First-principles data

HSE06 predicts that the CuAuO2(10-10) surface (P6_3/mmc) (film thickness 10.3 Å) (remark: doubtful) has a WF of 6.3 eV. HISS gives the LaNiRuGe2(100) surface (I-4m2) (film thickness 12.2 Å) a WF of 3.8 eV. LDA predicts that a (100) film of BaCuGe3 (about 9 Å thick (on the ordered crystal's own axes), with Au for the outermost Cu) has a WF of 3.9 eV. HSE06 predicts that the Sc4PtNi2Au(10-10) surface (R-3m) (film thickness 6.6 Å) has a WF of 3.3 eV. r²SCAN gives the Ta3Mo3C4(110) surface (P4mm) (film thickness 6.6 Å) a WF of 4.0 eV. vdW-DF-cx predicts that the Fe3Ge2(10-11) surface (R-3m) (film thickness 16.7 Å) has a WF of 4.5 eV. HSE06 predicts that P substituting for S (site 1 of 3) in a sheet of TaWS3Se (1 in 18) (remark: doubtful) has a WF of 5.7 eV. EV93 gives the (11-20) surface of HfTaCN (P3m1) (6.2 Å film) a WF of 3.4 eV. PBEsol predicts that the La3RhAg2In3(10-10) surface (P-62m) (film thickness 13.0 Å) has a WF of 2.9 eV. optPBE-vdW gives a neutral lead vacancy (V_{Pb}) in a sheet of PbZnTe2 (simulation box of 36 atoms) a WF of 5.6 eV. r²SCAN predicts that the ScAgAs2(100) surface (P4/nmm) (film thickness 9.6 Å) has a WF of 4.6 eV. PBEsol predicts that the YbFe4Ge2(001) surface (P4_2/mnm) (film thickness 9.4 Å) has a WF of 4.3 eV. LDA gives the LaYAgAl(110) surface (P4mm) (film thickness 7.6 Å) a WF of 3.4 eV. PBEsol predicts that the (110) surface of CrRuIrGa (F-43m) (8.4 Å film) (remark: not the ground state) has a WF of 4.8 eV. HSE06 gives the Ru2Ni2Cu3(11-20) surface (R3m) (film thickness 6.4 Å) (remark: doubtful) a WF of 4.3 eV. PBEsol predicts that the (10-11) surface of Ag4Sn2Se5 (R-3m) (3.6 Å film) has a WF of 5.4 eV. PBEsol gives a (11-20) slab of CaNiSi2 (film thickness ~8 Å, plane indexed on the ordered lattice, Sr replacing the outermost Ca atoms) a WF of 3.4 eV. r²SCAN predicts that the (110) surface of V4Mo5 (C2/m) (7.4 Å film) has a WF of 4.0 eV. HISS+SOC predicts that the Co2ZrGe2(100) surface (I4/mmm) (film thickness 5.7 Å) (remark: doubtful: the cells may be in different spin or electronic states, so their differences needn't come from the stated change) has a WF of 4.5 eV. r²SCAN predicts that the HfTaGe(100) surface (P4/nmm) (film thickness 9.5 Å) has a WF of 4.3 eV. HSE06 gives a (110) slab of Y2ZnIn (~8 Å thick) a WF of 3.8 eV. HSE03 predicts that the SrNiSi2(11-20) surface (R3m) (film thickness 9.7 Å) has a WF of 3.3 eV. r²SCAN predicts that the UFe2Si2(100) surface (I4/mmm) (film thickness 7.8 Å) (remark: doubtful) has a WF of 4.2 eV. PBEsol gives the (100) surface of PdAl3 (Pnma) (13.4 Å film) a WF of 4.2 eV.